Computed values

| formula | symmetry | system | method | largest local magnetic moment (spin contribution) [μ_B] |
|---|---|---|---|---|
| RuInO₄ | P2₁/c | under biaxial strain of -1.5% in the (001) plane | hybrid DFT (HSE06) | 2.134 |